At the DFT (r2SCAN) level, the (010) surface of MoPt2SiGe2 (Pmc21) (9.3 Å film) shows a mean distance to the nearest neighbour of 2.461 Å, a distance between the film's outermost nuclei of 7.943 Å and a shortest distance between two atoms of 2.363 Å.
At the hybrid DFT (HSE06) level, the (110) surface of SrLa5In4 (P4/mmm) (11.0 Å film) (remark: doubtful: it includes the strain energy of another functional's geometry) shows a surface energy of 0.73 J/m2.
At the DFT (r2SCAN) level, a (10-10) film of Y2RhGa3 (about 14 Å thick (on the ordered crystal's own axes)) shows a density of states within about 0.2 eV of the Fermi level of 0.411 states/eV per atom.
According to N12, the (010) surface of monoclinic PdAgS₄ (P2/c) (thickness t = 3.9 Å) has a density of states within about 0.2 eV of the Fermi level of 0.423 states/eV per atom.
According to rMS-RPBEl, trigonal Zr₂TaSiC₄ (P3m1) has a density of states within about 0.4 eV of the Fermi level of 0.311 states/eV per atom.
According to DFT (r2SCAN), an iron dopant on a vanadium site in tetragonal VPt₉Pd₂ (P4/mmm) (1/4 substitution) (remark: doubtful: the cells may be in different spin or electronic states, so their differences needn't come from the stated change) has a mean distance from the doped site to its 12 nearest neighbours of 2.741 Å and a change in volume per atom of 0.171 %.
At the DFT (r2SCAN) level, a neutral oxygen vacancy (site 12 of 12) in triclinic PbBi₃Fe₃TiO₁₂ (P1) (40 atoms per supercell) (remark: not the ground state) shows a net spin moment of the cell of 28 μB and a largest spin moment on one atom of 3.794 μB.
According to DFT (PBEsol), monoclinic AlGa₇Ge₄O₂₀ (P2) has a mean electron mass of 0.30 m_e.
At the DFT (PBEsol) level, the (11-20) surface of BaPdCuSi (R3m) (4.2 Å film) shows a work function of 3.12 eV.
At the DFT (r2SCAN) level, the (112̄0) surface of trigonal GaBAs₂ (P3m1) (thickness t = 7.3 Å) shows a theoretical smallest direct gap of 1.446 eV.
At the DFT (r2SCAN) level, the (001) surface of orthorhombic Nb (Cccm) (thickness t = 14.4 Å) shows a mean distance to the nearest neighbour of 2.750 Å, a distance between the film's outermost nuclei of 11.79 Å and a shortest distance between two atoms of 2.714 Å.
At the PBEsol+DMFT level, the (0001) surface of trigonal Fe₃Co₄Ge₂ (P3̄m1) (thickness t = 22.1 Å) shows a theoretical band gap of 0.00 eV.